First-principles data

Compound  Symmetry  System  observed  Theory  Result
HfS2  -  sheet  -  HSE06 hybrid DFT  ionisation energy 6.99 eV
(110)-oriented TiAuCu₂ surface  P4/mmm, No. 123  8.9 Å film  -  DFT (PBEsol)  net magnetization 0.09 μB per atom
(100)-oriented TeSe surface  C2, No. 5  5.6 Å film  bulk Se0.5Te0.5 (alloy, P3121): optical gap = 0.75 eV (approximate, nominal composition, optical absorption)  MS2  theoretical band gap 0.00 eV
(0001)-oriented ordered Si₀.₅Sn₀.₅ surface  R-3m, No. 166  20.6 Å film, hydrogen-capped  -  DFT (PBEsol)  E_vac − E_CBM 3.96 eV
(100)-oriented MoCoSi surface  Pnma, No. 62  12.1 Å film  -  DFT (PBEsol)  work function 4.88 eV
TiRh3  Pm-3m  neutral Rh-on-Ti antisite, 32-atom cell  -  r2SCAN meta-GGA  density of states N(E) averaged over approximately E_F ± 0.4 eV 0.830 states/eV per atom
PtPd₃Ge₄  Cmc2₁, No. 36  -  -  PET-OMat-S (machine-learned potential)  G_VRH 45.15 GPa; Young's modulus E in the Hill approximation 121.1 GPa; highest Γ-point phonon frequency of the simulation cell 231.9 1/cm; VRH Poisson's ratio 0.341; longitudinal wave velocity of the polycrystalline aggregate 4.321 km s⁻¹; transverse acoustic velocity v_T in polycrystalline form 2.124 km s⁻¹
ordered In₀.₅Al₀.₅Sb  I-42d, No. 122  -  -  DFT (PBEsol)  density 5.030 g/cm3; mean nearest-neighbour (NN) spacing 2.709 Å; lattice parameter a 6.339 Å; unit-cell parameter c 12.66 Å; average bond length from Al to its 4 closest atoms 2.673 Å